Within r²SCAN, Mo substituting for Al in MgAl2O4 spinel [Fd-3m] (1 in 16) is found to have a total spin moment per cell of 3 μB.

Within r²SCAN, Si incorporated on the P sublattice (Si_P) in orthorhombic MgCaSrPAs [Cmc2₁] (1 in 6) is found to have a total spin moment per cell of 1 μB and a largest single-site spin moment (m_max) of 0.331 μB.

C incorporated on the N sublattice (C_N) in tetragonal ZrBaN₂ [I4̄2d] (6.25% C) was studied in mBEEF, where its total spin moment per cell equals 0.998 μB and its largest single-site spin moment (m_max) equals 0.298 μB.

Within TM, In incorporated on the Ge sublattice (In_Ge) (site 1 of 2) in tetragonal LaGe₂TaO₈ [I4̄] (1 in 4) is found to have a total spin moment per cell of 1 μB and a largest single-site spin moment (m_max) of 0.511 μB.

Within r²SCAN, Bi incorporated on the Si sublattice (Bi_Si) in cubic Hf₃SiO₈ [P4̄3m] (1 in 4) is found to have a total spin moment per cell of 1 μB and a largest single-site spin moment (m_max) of 0.170 μB.

A neutral Li monovacancy (V_Li) in monoclinic lithium yttrium tungstate [P2/c] (48-atom cell) was studied in r²SCAN, where its total spin moment per cell equals 1 μB and its largest single-site spin moment (m_max) equals 0.244 μB.

Within AM05, Mo incorporated on the Nb sublattice (Mo_Nb) in orthorhombic scandium niobate [Pnc2] (1 in 4) is found to have a total spin moment per cell of 1 μB and a largest single-site spin moment (m_max) of 0.727 μB.

P incorporated on the O sublattice (P_O) in rhombohedral ferric oxide [R3̄c] (1 in 24) was studied in r2SCAN+rVV10 (remark: doubtful: the cells may be in different spin or electronic states, so their differences needn't come from the stated change), where its total spin moment per cell equals 69 μB.

C incorporated on the N sublattice (C_N) (6-fold site) in orthorhombic TaLaN₂O [Pmc2₁] (1 in 16) was studied in GGA-PBEsol, where its total spin moment per cell equals 1 μB and its largest single-site spin moment (m_max) equals 0.299 μB.

A neutral Zr interstitial in NaCuZr2F11 [P-1] (30-atom cell) was studied in GGA-PBEsol, where its total spin moment per cell equals 0.000 μB and its largest single-site spin moment (m_max) equals 0.000 μB.

Er at the In position (site 2 of 2) in ordered In$_{0.4}$Al$_{0.6}$N [R3m] (1 out of 6) was studied in HISS, where its total spin moment per cell equals 3 μB and its largest single-site spin moment (m_max) equals 2.962 μB.

Zr incorporated on the Ca sublattice (Zr_Ca) in scheelite-type calcium molybdate [I4₁/a] (1 in 4) was studied in GGA-PBEsol (remark: doubtful: the moment doesn't fit the electron count, so bands are partly filled on this k-mesh), where its total spin moment per cell equals 1.708 μB and its largest single-site spin moment (m_max) equals 0.437 μB.